Crystal  Symmetry  Theory  Result  experimental value
ClMnS2Sb  Pnma, No. 62  a test of r²SCAN+rVV10's magnetic order (no splitting calculated)  average altermagnetic splitting ⟨ΔE⟩ from HSE06 0.000 eV  -
cesium fluoride  F-43m, No. 216  r2SCAN  volumetric mass density 3.55 g cm⁻³; E_hull (compound itself excluded from the hull) 96 meV/atom; cohesion energy 3.54 eV atom⁻¹  CsF (Fm-3m): density = 4.64 g/cm³ (single crystal), cohesive energy = 171.5 kcal/mol
F6FeRb2  I4/mmm, No. 139  PBE  largest atomic magnetic moment 2.99 μB; magnetic polarization J 0.28 T  -
Br2IV  Cmcm, No. 63  r²SCAN+rVV10  largest atomic magnetic moment 1.84 μB  -